| Formula | System | Theory | Mean Bader charge on the bonded O neighbors before the kick [e] |
|---|---|---|---|
| rearranged form of bare monoclinic HfO2(001), then modified (O replaced by 2 Br: 0.9 per nm²) | recoil ejection of HfBr from the surface, kick along the outward normal to the group HfBr as a whole with ligands that it shared with its neighbours, which has 4 Hf-O and 1 Hf-Br bonds to the surface and whose Hf lies 1.93 Å below the highest atom, 1.06 nm² cell at 0 K | r2SCAN | -1.29 |